| Crystal | System | Theory | Shortest Hf–H distance between the molecule and the surface (Hf in the molecule, H in the surface) [Å] | Adsorbate net charge from Bader analysis [e] |
|---|---|---|---|---|
| α-cristobalite SiO2(101) surface with 4.9 Si-H groups per nm² | (cyclopentadienyl)tris(dimethylamido)hafnium adsorbed, slab cell with a surface area of 1.63 nm² | r2SCAN+rVV10 | 3.36 | 0.01 |